First-principles data

Q: What does PET-OMat-S (machine-learned potential) give for In3Ga4Sb3As4 (R3m)?
A: The elastic stiffness c44 is 21.23 GPa, the ν_H is 0.273, the estimated Vickers hardness (empirical correlation) is 3.723 GPa, the aggregate compressional wave velocity V_P is 3.874 km/s, the transverse elastic wave velocity in the polycrystal is 2.164 km/s and the elastic Debye temperature θ_D is 233.4 K.

Q: What does PET-OMat-S (machine-learned potential) give for rhombohedral CdSe5Sn4 (R-3m, #166)?
A: The elastic stiffness c44 is 18.40 GPa, the ν_H is 0.358, the aggregate compressional wave velocity V_P is 3.393 km/s, the transverse elastic wave velocity in the polycrystal is 1.594 km/s and the elastic Debye temperature θ_D is 178.0 K.

Task: estimate the PET-MAD-S 1.6 (machine-learned potential) result for rhombohedral As4Ga3In5N4 (R3m, #160).
Answer: elastic stiffness c44 32.91 GPa, ν_H 0.319, estimated Vickers hardness (empirical correlation) 5.393 GPa, aggregate compressional wave velocity V_P 4.717 km/s, transverse elastic wave velocity in the polycrystal 2.432 km/s and elastic Debye temperature θ_D 300.8 K

Q: What does PET-MAD-S 1.6 (machine-learned potential) give for trigonal Au2ScSi2Y (P3m1, #156)?
A: The elastic stiffness c44 is 63.61 GPa, the ν_H is 0.285, the aggregate compressional wave velocity V_P is 4.514 km/s, the transverse elastic wave velocity in the polycrystal is 2.477 km/s and the elastic Debye temperature θ_D is 307.8 K.